[RPBE//r²SCAN+rVV10] hydroxylated m-HfO2(001) (7.6 bridging OH nm⁻²) after exchange of 1.9 OH nm⁻² for Cl, reaction OH(surface) + 1/2 Cl2(g) → Cl(surface) + 1/2 O2(g) + 1/2 H2(g), 1.05 nm² slab cell (remark: not checked against measurements): average reaction energy from zero to this coverage = 1.28 eV